Computed values

When an O atom (neighbours Ga at 1.80 Å (which has 3 O), Zn at 2.20 Å (5 O), In at 2.22 Å (5 O), In at 2.40 Å (6 O); 2.51 Å from the defect) at an O vacancy (charge +2; the missing O was bonded to 2 In, 1 Ga and 1 Zn; nearest metals Ga at 2.2 Å, In at 2.3 Å, In at 2.6 Å, Zn at 3.7 Å and Zn at 3.7 Å) in low-density non-crystalline InGaZnO4 (mass density 5.53 g/cm³) is calculated with r2SCAN with half a core hole (remark: such values missed their lab check; a learned potential made the glass; includes a lasting rearrangement of the glass), the O K-edge NEXAFS onset shift referenced to the same atom without the defect is -0.70 eV and the O K-edge XAS centroid shift vs. the same atom in the defect-free structure is -0.30 eV.